crystal  symmetry  case  method  remark  result
an O vacancy with added H near the interface of orthorhombic Hf0.5Zr0.5O2(100) on amorphous SiO2  -  0.6 Å into the amorphous SiO2 from interface 1  HSE06  one site in one model; the passivant doesn't stay bonded at the defect  net spin moment of the cell at charge 0 1 μB; IAO charge of the H atom, charge state 0 0.03 e; max. Hirshfeld spin per atom (H, q = 0) 0.68 μB
gaseous InMe(hfac)  -  name: (hexafluoroacetylacetonato)(methyl)indium  binary-encounter-Bethe (BEB) theory on G0W0 levels//ωB97X-D3(BJ)  not checked against measurements  total cross section for ionization by electron impact at 70 eV 24.4 Å²; total cross section for ionization by electron impact at 100 eV 25.4 Å²; total cross section for ionization by electron impact at 200 eV 22.3 Å²; total cross section for ionization by electron impact at 500 eV 14.3 Å²; total cross section for ionization by electron impact at 1000 eV 9.03 Å²
alpha-aluminium oxide  -  carbon-for-aluminum substitution (CAl), net spin 1 μB at charge -2 and 2 μB at charge -3  HSE06  one charge is never the lowest (negative U); the spin is unsure  configuration-coordinate difference ΔQ between the q = -2 and q = -3 equilibrium geometries 2.24 amu^½ Å; largest shift in atomic position between the relaxed -2 and -3 charge states 0.38 Å
clean W(110) surface after uptake of 7.1 I atoms/nm²  -  removal of one surface atom as WI4(g), 0.85 nm² cell  rev-vdW-DF2//r²SCAN+rVV10  not checked against measurements; an upper bound  ΔE$_{removal}$ at the most favorable site found, with any ligands drawn from the surface 9.29 eV
clean (110) surface of tantalum  -  C atom (bonded to H and 2 C, and to 3 Ta of the surface; one of 2 alike) of intact adsorbed HfCp(NMe2)3, coverage 0.81 per nm²  r²SCAN on r²SCAN+rVV10 geometries  partly dissociated, with a bond stretched by over 18%  ground-state QTAIM charge of C -0.51 e; Bader charge of C with the core hole (hole charge included) -1.24 e; screening electrons gained by the adsorbate with the core hole (Bader count, which overstates charge transfer) 0.79; max–min spread in initial-state C 1s chemical shifts among like atoms 0.11 eV
reaction Ni(EtCp)2(g) + 2 SiH2Cl2(g) → NiSi2(s) + 2 cyclo[C(CHCH3)CHCHCHCH](g) + H2(g) + 4 HCl(g)  -  -  optB88-vdW//rev-vdW-DF2  this method missed its lab check, putting depositions too far uphill  ΔE$_{elec}$ of reaction 3.55 eV; Δ$_{r}$G at 200 °C, p$_{i}$ = 1 bar for every gas 0.69 eV; Δ$_{r}$G at 300 °C, p$_{i}$ = 1 bar for every gas 0.17 eV; Δ$_{r}$G at 400 °C, p$_{i}$ = 1 bar for every gas -0.35 eV
gaseous Zr(tBu)(OMe)3  -  name: (tert-butyl)trimethoxozirconium  G0W0@ωB97X-D3(BJ)//ωB97X-D3(BJ)  not checked against measurements  E$_{B}$ of occupied level 19 (numbered from the HOMO, degenerate levels grouped) 36.6 eV
monoclinic HfO2  P21/c  C on O's site next to Ti on Hf's site, charge -1, spin 1/2, on the O site with 4 Hf at a mean 2.20 Å, about C1 symmetry, nucleus: O with 3 Hf at 2.09 to 2.22 Å and 1 Ti at 2.36 Å, 2.64 Å from the atom with the most spin  DD-PBE0 on HSE06 geometries  this charge is never the stable one  isotropic hyperfine parameter a for ¹⁷O -14.7 MHz; ¹⁷O anisotropic hfi parameter (A∥ − a)/2 -3.97 MHz; ¹⁷O quadrupolar coupling constant C$_{Q}$ -1.09 MHz; spin density integrated over the atom's Voronoi cell 0.026 electrons
gas-phase reaction MoBr$_{4}$ + CH$_{3}$OH → Mo(CH$_{3}$O)Br$_{3}$ + HBr  -  -  PBE0-D3(BJ)//ωB97X-D3(BJ)  the same calculation in ωB97M-V missed its lab check on transition metals' reaction enthalpies  reaction enthalpy ΔH$_{r}$ (298 K) 25.3 kJ/mol
RuAl  Pm-3m  N-N pair (interstitial N), CsCl type structure, 108-site supercell, 3.02 Å apart, sharing 2 host neighbours, each N beside 2 Al and 4 Ru  RPBE on rescaled r²SCAN geometries  not checked against measurements  binding energy (positive for attraction) -0.193 eV
hafnium zirconate  P$\bar{1}$, triclinic  silver in an interstitial position (Ag$_{i}$), an ordered alloy  HSE06  this charge state isn't settled  d$_{min}$(Ag–O), q = -2 2.15 Å
bilayer of GaSe-type Ga2SeTe (Se-Ga-Ga-Te from the bottom) on ZrSe2 in AbC BccB stacking  -  sites lettered from the bottom, anions in capitals, strained to a common lattice  rev-vdW-DF2  not checked against measurements; rough, as the gap is nearly or fully closed  valence-band maximum (VBM) vs. vacuum above the slab -4.957 eV; CBM vs. vacuum (top surface) -4.907 eV